Simulation summary

Q: What does DFT (r2SCAN) give for Sb substituting for Te (next to 1 Ti and 2 V) in a sheet of TiVTe4 (1 in 24) (remark: doubtful)?
A: The net spin moment of the cell is 9.39 μB.

Q: What does AM05 give for N on the O site (NO) (next to 1 Cd, 2 Mg and 1 Zn) in monoclinic MgCdZn2O4 (No. 6) (1 out of 16)?
A: The net spin moment of the cell is 1 μB and the largest spin moment on one atom is 0.508 μB.

Q: What does DFT (LDA) give for a neutral missing Sn atom (VSn) (4-fold site) in spinel Sn3N4 (No. 227) (supercell size: 28 atoms)?
A: The net spin moment of the cell is 4 μB and the largest spin moment on one atom is 0.281 μB.

Task: estimate the r2SCAN+D3(BJ) result for Cd substituting for Al (site 2 of 3) in Ga5Al3Se8 (P3m1) (1 in 12).
Answer: net spin moment of the cell 1 μB and largest spin moment on one atom 0.059 μB

Task: estimate the TPSS result for As on the Se site (AsSe) in orthorhombic Na2MgSe2 (No. 72) (1 out of 12).
Answer: net spin moment of the cell 1 μB and largest spin moment on one atom 0.322 μB

Task: estimate the DFT-PBEsol result for Ag on the Mg site (AgMg) in tetragonal MgZnO2 (No. 115) (1 out of 8).
Answer: net spin moment of the cell 1 μB and largest spin moment on one atom 0.310 μB

Q: What does r2SCAN+rVV10 give for a neutral missing Bi atom (VBi) (site 2 of 3) in triclinic Bi3SbSTe5 (No. 1) (supercell size: 30 atoms) (remark: doubtful: the moment doesn't fit the electron count, so bands are partly filled on this k-mesh)?
A: The net spin moment of the cell is 0.667 μB and the largest spin moment on one atom is 0.124 μB.

Task: estimate the PBEsol+D3 result for F substituting for O (site 3 of 8) in LiCuPO4 (P-1) (1 in 16).
Answer: net spin moment of the cell 1.074 μB and largest spin moment on one atom 0.556 μB

Q: What does DFT-PBE give for Sn on the Ga site (SnGa) in a sheet of NiGa2S4 (1 out of 8) (remark: not the ground state)?
A: The net spin moment of the cell is 6.99 μB and the largest spin moment on one atom is 1.276 μB.

Q: What does DFT-PBEsol give for Ge substituting for Al in Bi2FeAlO6 (R3) (1 in 4)?
A: The net spin moment of the cell is 19 μB and the largest spin moment on one atom is 3.889 μB.

Q: What does DFT-PBEsol give for a neutral Ge vacancy in Ge3Si3N8 (R3) (28-atom cell)?
A: The net spin moment of the cell is 4 μB.

Q: What does DFT-PBEsol give for a neutral missing Al atom (VAl) (site 2 of 2) in monoclinic Sc3InAl2N6 (No. 5) (supercell size: 36 atoms) (remark: doubtful: the moment doesn't fit the electron count, so bands are partly filled on this k-mesh)?
A: The net spin moment of the cell is 1.99 μB and the largest spin moment on one atom is 0.209 μB.

Q: What does mBJ give for N on the O site (NO) (site 1 of 5) in monoclinic K2TaNbO6 (No. 5) (1 out of 18)?
A: The net spin moment of the cell is 1 μB and the largest spin moment on one atom is 0.584 μB.

Q: What does revPBE+D3(BJ) give for a neutral As vacancy (site 4 of 5) in Ga5Al2P2As5 (Cm) (42-atom cell) (remark: doubtful)?
A: The net spin moment of the cell is 0.333 μB and the largest spin moment on one atom is 0.035 μB.

Task: estimate the DFT-PBEsol result for O on the N site (ON) (site 1 of 5) in rhombohedral GaAl4N5 (No. 160) (O doping level: 20%) (remark: doubtful: the moment doesn't fit the electron count, so bands are partly filled on this k-mesh).
Answer: net spin moment of the cell 0.531 μB and largest spin moment on one atom 0.141 μB

Q: What does DFT-PBE give for Ge on the B site (GeB) in tetragonal B2Te5 (No. 87) (1 out of 8) (remark: doubtful: the moment doesn't fit the electron count, so bands are partly filled on this k-mesh)?
A: The net spin moment of the cell is 0.632 μB and the largest spin moment on one atom is 0.052 μB.

Task: estimate the optB88-vdW result for a neutral missing O atom (VO) (site 2 of 4) in orthorhombic BaSrTi2O6 (No. 38) (supercell size: 30 atoms) (remark: doubtful: the moment doesn't fit the electron count, so bands are partly filled on this k-mesh).
Answer: net spin moment of the cell 1.681 μB and largest spin moment on one atom 0.351 μB

Task: estimate the PBE+D3(BJ) result for Al on the Si site (AlSi) in willemite-II Si3N4 (1 out of 24).
Answer: net spin moment of the cell 1 μB and largest spin moment on one atom 0.054 μB

Q: What does DFT-PBEsol give for a neutral missing P atom (VP) in orthorhombic BP (No. 44) ((110)-oriented, in-plane biaxial strain of -1.2%, supercell size 32 atoms) (remark: doubtful: the moment doesn't fit the electron count, so bands are partly filled on this k-mesh)?
A: The net spin moment of the cell is 0.777 μB and the largest spin moment on one atom is 0.053 μB.

Task: estimate the DFT-PBEsol result for P on the O site (PO) (site 3 of 4) in orthorhombic ZnSiO3 (No. 44) (1 out of 30).
Answer: net spin moment of the cell 1 μB and largest spin moment on one atom 0.260 μB

Task: estimate the DFT-PBEsol result for La substituting for Sr in Sr (Fm-3m) (6.25% La) (remark: doubtful).
Answer: net spin moment of the cell 1.01 μB

Q: What does DFT-PBEsol give for N on the S site (NS) (site 1 of 4) in trigonal MgZn5S4Te2 (No. 156) (N doping level: 25%) (remark: doubtful: the moment doesn't fit the electron count, so bands are partly filled on this k-mesh)?
A: The net spin moment of the cell is 0.642 μB and the largest spin moment on one atom is 0.214 μB.

Task: estimate the mBJ result for Ta on the Hf site (TaHf) (site 2 of 2) in monoclinic Hf2GeSiO8 (No. 5) (1 out of 4).
Answer: net spin moment of the cell 1 μB and largest spin moment on one atom 0.845 μB

Task: estimate the hybrid DFT (HSE06) result for Cd substituting for Al (site 2 of 2) in Al5GaN6 (P31m) (6.67% Cd) (remark: doubtful).
Answer: net spin moment of the cell 1 μB

Q: What does rVV10 give for the neutral O interstitial (O_i) in rhombohedral ReAg2Cl6 (No. 148) (supercell size: 36 atoms) (remark: not the ground state)?
A: The net spin moment of the cell is 9.976 μB and the largest spin moment on one atom is 1.688 μB.

Task: estimate the DFT-PBEsol result for a neutral N vacancy (site 1 of 8) in ScGa4Al3N8 (Pm) (32-atom cell).
Answer: net spin moment of the cell 0.948 μB and largest spin moment on one atom 0.123 μB

Q: What does DFT-PBEsol give for Co substituting for Ga in Ag2GaAlS4 (I-4) (1 in 5) (remark: doubtful: the moment doesn't fit the electron count, so bands are partly filled on this k-mesh)?
A: The net spin moment of the cell is 3.767 μB and the largest spin moment on one atom is 2.182 μB.

Q: What does LDA+U give for Hg substituting for In (4-fold site) in Zn3In2Te6 (P3m1) (1 in 6) (remark: doubtful: the moment doesn't fit the electron count, so bands are partly filled on this k-mesh)?
A: The net spin moment of the cell is 0.557 μB and the largest spin moment on one atom is 0.052 μB.

Task: estimate the r2SCAN+D3(BJ) result for Si substituting for Sb in a sheet of BiSbTe3 (under +0.8% of biaxial strain in its plane, 25% Si) (remark: doubtful: the moment doesn't fit the electron count, so bands are partly filled on this k-mesh).
Answer: net spin moment of the cell 0.778 μB and largest spin moment on one atom 0.120 μB

Task: estimate the DFT-PBE result for P on the O site (PO) (site 3 of 3) in monoclinic TiSi2O6 (No. 5) (P doping level: 16.7%).
Answer: net spin moment of the cell 1 μB and largest spin moment on one atom 0.355 μB

Task: estimate the DFT (LDA) result for Sn on the In site (SnIn) (6-fold site) in rhombohedral ZnIn2S4 (No. 160) (Sn doping level: 12.5%) (remark: doubtful: the moment doesn't fit the electron count, so bands are partly filled on this k-mesh).
Answer: net spin moment of the cell 0.630 μB and largest spin moment on one atom 0.165 μB

Task: estimate the DFT-PBEsol result for O on the N site (ON) in wurtzite AlN (No. 186) (1 out of 18) (remark: doubtful).
Answer: net spin moment of the cell 0.297 μB and largest spin moment on one atom 0.015 μB